Simulation summary

gas-phase dissociative ionization e⁻ + tBu-dad → (CH3)3CNCHCHNC(CH2)(CH3)2 + H⁺ + 2 e⁻, parent molecule: 1,4-di-tert-butyl-1,4-diazabutadiene; B2GP-PLYP-D3(BJ)//ωB97X-D3(BJ) (remark: this method's mean absolute error is over its lab check's limit); thermochemical threshold at 0 K 17.83 eV
I⁻ + SiCl2I⁺ ion-pair channel of gas-phase SiCl2I2 under electron impact; ωB97M-V//ωB97X-D3(BJ) (remark: not checked against measurements); thermochemical threshold at 0 K 7.58 eV